rev-vdW-DF2//r2SCAN+rVV10 predicts that the reaction Si-H* + GaMe3 → Si-GaMe2* + CH4 (ligand exchange on a hydrogen-ended surface) on Si(100)-(2×1):H, one H per surface dimer atom (periodic surface cell, 1.18 nm²) (remark: not checked against measurements) has an adsorption energy of the reactant before it reacts (negative values mean binding) of -0.42 eV, a reaction energy from separated reactants to separated products of -0.94 eV, an E(adsorbed products) − E(separated reactants), before desorption of -1.07 eV and a desorption energy of the volatile product of 0.13 eV.